| Compound | Space group | System | Method | Remark | Result | experimental value |
|---|---|---|---|---|---|---|
| Mn6PtNiN2 | P4/mmm | - | PET-OMat-S (machine-learned potential) | - | lowest optical phonon at the zone centre (negative if imaginary) 90.64 cm⁻¹ | - |
| Lu2Si2O7 | Fd-3m | -1% uniaxial strain along [110] | r2SCAN | doubtful | hole mass (harmonic mean over directions) 1.350 m_e | - |
| rhombohedral In2CoNiBi2 | R3m, rhombohedral | +2.25% uniaxial strain along [0001], other dimensions held | PBE | - | density of states within about 0.2 eV of the Fermi level 0.806 states/eV per atom | - |
| cubic NiSi (nickel monosilicide) | P213, cubic | on the lattice of IrSi | vdW-DF-C09 | - | density of states within about 0.2 eV of the Fermi level 0.421 states/eV per atom | - |
| trigonal CsRbSnF6 | P-3m1, trigonal | P-3m1 order with 100% unlike pairs | LDA | - | electron effective mass 0.61 electron masses | - |
| cubic RbLi2Sb | Fm-3m, cubic | - | r2SCAN | doubtful; without LO-TO splitting | highest zone-center phonon 224 cm⁻¹ | - |
| tetragonal RuCoNiSi6 | I4mm, tetragonal | - | PBEsol | - | density of states at the Fermi level 0.333 states/eV per atom | - |
| trigonal PtGeSb2Te5 | P3m1, trigonal | +0.75% biaxial strain in the (0001) plane | rev-vdW-DF2 | - | lattice constant a 4.192 Å; lattice constant c 16.73 Å; density 7.495 g/cm³; mean distance to the nearest neighbour 2.916 Å; shortest distance from Pt to its first shell of neighbours 2.778 Å; longest distance from Pt to its first shell of neighbours 2.786 Å | - |
| trigonal NbZr2O6 | P-3m1, trigonal | +2.4% biaxial strain in the (0001) plane | PET-OMat-S (machine-learned potential) | - | volume 11.3 Å³ per atom | - |
| cubic CdNi2O4 | Fd-3m, cubic | +1.5% biaxial strain in the (110) plane, other dimensions held | PBEsol | - | density of states within about 0.4 eV of the Fermi level 0.544 states/eV per atom; spin polarisation near the Fermi level 68.62 %; largest spin moment on one atom 0.744 μB; energy relative to the unstrained cell 5.136 meV/atom; mean in-plane stress, positive in tension 5.450 GPa | - |
| trigonal PbSi3C3Sn | P3m1, trigonal | +3% shear strain between [1-100] and [0001] | LDA | - | density of states within about 0.2 eV of the Fermi level 0.229 states/eV per atom | - |
| Rb2Pd3Se4 | Fddd | - | LAK | - | electron effective mass 0.81 electron masses | - |
| monoclinic LiGaSTe | Pm, monoclinic | - | PBE | doubtful: the cell's symmetry or starting geometry may have kept it from a lower structure | computed band gap 0.00 eV | - |
| trigonal In2BNAs2 | P3m1, trigonal | - | r2SCAN | - | density of states within about 0.2 eV of the Fermi level 0.114 states/eV per atom | - |
| trigonal Ga2CO | P3m1, trigonal | - | AM05 | - | density of states within about 0.2 eV of the Fermi level 0.124 states/eV per atom | - |
| HfSn2Se6 | - | atomically thin sheet | PBEsol | - | lattice constant a 3.767 Å; lattice constant b 19.73 Å; mean distance to the nearest neighbour 2.683 Å; height between the outermost atoms 3.191 Å; shortest distance from Hf to its first shell of neighbours 2.668 Å; longest distance from Hf to its first shell of neighbours 2.698 Å | - |
| hexagonal Ru5Ni | P-6m2, hexagonal | - | PBEsol | - | volume 12.9 Å³ per atom | - |
| tetragonal Rh2NiAgAl12 | I4/mmm, tetragonal | - | MACE-MPA-0 (machine-learned potential) | - | volume 15.4 Å³ per atom | - |
| orthorhombic TiTaAl6 | Cmmm, orthorhombic | -1.5% biaxial strain in the (010) plane | PBE | - | volume 15.6 Å³ per atom | - |
| AlB2-type vanadium diboride | P6/mmm, hexagonal | - | WC | - | formation energy -0.76 eV per atom | formation enthalpy = -203.8 kJ/mol (298.15 K) |
| tetragonal Ca2TiMnO6 | P4/mmm, tetragonal | - | PBEsol | - | density 4.296 g/cm³; mean distance to the nearest neighbour 2.028 Å; lattice constant a 5.327 Å; lattice constant c 3.800 Å; mean distance from the Mn site to its 6 nearest neighbours 1.867 Å | - |
| rhombohedral KLiNb2O6 | R32, rhombohedral | at 8 GPa | PBEsol | - | lattice constant a 5.363 Å; lattice constant c 13.58 Å; density 4.829 g/cm³; mean distance to the nearest neighbour 2.027 Å; shortest distance from Nb to its first shell of neighbours 1.946 Å; longest distance from Nb to its first shell of neighbours 1.984 Å | - |
| wurtzite aluminum nitride | P63mc, hexagonal | - | PBEsol | - | lowest optical phonon at the zone centre (negative if imaginary) 234.4 cm⁻¹; mean electronic relative permittivity 4.581; long-wavelength refractive index (mean over directions) 2.140; birefringence (extraordinary less ordinary index) 0.053 | electronic permittivity = 4.6, refractive index = 2.15 (at 413.3 nm) |
| orthorhombic La2Se2HI | Pmm2, orthorhombic | -1% biaxial strain in the (100) plane | PET-OMat-S (machine-learned potential) | - | energy relative to the unstrained cell 0.945 meV/atom; mean in-plane stress, positive in tension -0.524 GPa | - |